an intermediate of the gas-phase ligand exchange InCp + AlCl3 → InCl + AlCpCl2, singlet, with both the old and the new bonds by ωB97X-D3(BJ) => In-C distance (bond that the reaction breaks) 3.01 Å, In-C Mayer bond order (bond that the reaction breaks) 0.30, Al-Cl distance (bond that the reaction breaks) 2.19 Å, Al-Cl Mayer bond order (bond that the reaction breaks) 0.87, In-Cl distance (bond that the reaction forms) 2.74 Å, In-Cl Mayer bond order (bond that the reaction forms) 0.34
gaseous InEt2Cl⁻, doublet, anion of: chlorodiethylindium by ωB97X-D3(BJ) => In-C distance (center to ligand) 2.216 Å, In-Cl distance 2.516 Å, C-In-C angle 113 degrees, smallest C-In-Cl angle 100 degrees, largest C-In-Cl angle 101 degrees
gaseous InPhCl2⁻, doublet, anion of: dichloro(phenyl)indium by ωB97X-D3(BJ) => In-C distance (center to ligand) 2.192 Å, In-Cl distance (center to ligand) 2.452 Å, smallest C-In-Cl angle 104 degrees, largest C-In-Cl angle 105 degrees, Cl-In-Cl angle 109 degrees
gaseous InMe(NH2), name: amido(methyl)indium by ωB97X-D3(BJ) => In-C distance 2.184 Å, In-N distance 2.035 Å, C-In-N angle 115 degrees
gaseous InMe2(OSiMe3) by PBE0-D3(BJ) => In-C distance (centre to ligand) 2.142 Å, In-O distance (centre to ligand) 2.006 Å, intrinsic atomic orbital charge on the central In 1.12 e, Bader charge on the central In 1.41 e
gaseous InMe(NH2)2, name: diamido(methyl)indium by ωB97X-D3(BJ) => In-C distance 2.132 Å, In-N distance (center to ligand) 2.018 Å, C-In-N angle 124 degrees, N-In-N angle 112 degrees
gaseous InEtCl2⁻, doublet, anion of: dichloro(ethyl)indium by ωB97X-D3(BJ) => In-C distance (center to ligand) 2.210 Å, In-Cl distance (center to ligand) 2.474 Å, C-In-Cl angle 104 degrees, Cl-In-Cl angle 105 degrees
gaseous In(CF3)3 by PBE0-D3(BJ) => In-C distance (centre to ligand) 2.219 Å, intrinsic atomic orbital charge on the central In 0.83 e, Bader charge on the central In 1.32 e
gaseous InMe(PH3)⁻, doublet, anion of: methyl(phosphine)indium by ωB97X-D3(BJ) (remark: more diffuse functions might bind the anion more) => In-C distance 2.328 Å, In-P distance 2.901 Å, C-In-P angle 72 degrees
gaseous InMe2(NiPr2), name: (diisopropylamido)dimethylindium by ωB97X-D3(BJ) => In-C distance (center to ligand) 2.142 Å, In-N distance 2.026 Å, C-In-C angle 127 degrees, smallest C-In-N angle 112 degrees, largest C-In-N angle 120 degrees
gaseous InMe2(dmae), dmae: 2-dimethylaminoethoxo by PBE0-D3(BJ) => In-C distance (centre to ligand) 2.158 Å, In-O distance (centre to ligand) 2.065 Å, In-N distance (centre to ligand) 2.390 Å, intrinsic atomic orbital charge on the central In 1.04 e, Bader charge on the central In 1.44 e
gaseous InPhCl2⁺, doublet, cation of: dichloro(phenyl)indium by ωB97X-D3(BJ) => In-C distance (center to ligand) 2.156 Å, In-Cl distance (center to ligand) 2.270 Å, smallest C-In-Cl angle 113 degrees, largest C-In-Cl angle 117 degrees, Cl-In-Cl angle 130 degrees
gaseous InMe(SiMe3)⁺, singlet, cation of: methyl(trimethylsilyl)indium by ωB97X-D3(BJ) => In-C distance (center to ligand) 2.101 Å, In-Si distance 2.568 Å, C-In-Si angle 180 degrees
gaseous InMe(NEtMe)⁻, singlet, anion of: (ethylmethylamido)(methyl)indium by ωB97X-D3(BJ) => In-C distance (center to ligand) 2.288 Å, In-N distance 2.162 Å, C-In-N angle 95 degrees